With DFT (r2SCAN), we obtain for ScCoPt5Sn (P4/mmm) an energy by which FM order is favored over the best competing order of -32 meV per magnetic atom.

With DFT (r2SCAN), we obtain for Zr3Ir3SiP2 (P-62m) (remark: the magnetic order is undecided) an energy by which FM order is favored over the best competing order of 3 meV per magnetic atom.

With DFT (r2SCAN), we obtain for Ba3IrO6 (P21/c) an energy by which FM order is favored over the best competing order of -24 meV per magnetic atom.

Calculations on monoclinic MoO2 (P21/c) with DFT (r2SCAN) (remark: the magnetic order is undecided) yield an energy by which FM order is favored over the best competing order of -3 meV per magnetic atom.

Calculations on cobalt blue (CoAl2O4) with r2SCAN+U yield an energy by which FM order is favored over the best competing order of -11 meV per magnetic atom.

Calculations on NiRh3 (Pm-3m) with DFT (r2SCAN) yield an energy by which FM order is favored over the best competing order of 46 meV per magnetic atom.

Calculations on NaV2O5 (P-1) with DFT (r2SCAN) yield an energy by which FM order is favored over the best competing order of -3 meV per magnetic atom.

With r2SCAN+U, we obtain for GaCrMo2O8 (Immm) an energy by which FM order is favored over the best competing order of 2 meV per magnetic atom.

With DFT (r2SCAN), we obtain for Ta2Co5Ir (P4/mmm) an energy by which FM order is favored over the best competing order of 11 meV per magnetic atom.

Calculations on ZnV7O17 (C2/m) with r2SCAN+U (remark: the magnetic order is undecided) yield an energy by which FM order is favored over the best competing order of 0.0 meV per magnetic atom.

With r2SCAN+U, we obtain for Li2Ni2Mo3O12 (P-1) an energy by which FM order is favored over the best competing order of -2 meV per magnetic atom.

Calculations on CsNaMnAs2O6 (P21) with r2SCAN+U yield an energy by which FM order is favored over the best competing order of -3 meV per magnetic atom.